Calculated properties

formula  symmetry  system  method  volume [Å³/atom]
BaF6NaV  P312, #149  +0.5% biaxial strain in the (0001) plane  SevenNet-l3i5 (machine-learned potential)  17.3